Calculated properties

Formula  Case  Functional  Energy of mixing from Hf3S5Se and Hf3S5Te as such sheets [meV/atom]
Hf6S10TeSe  atomically thin sheet  PET-MAD-S 1.6 (machine-learned potential)  -0.188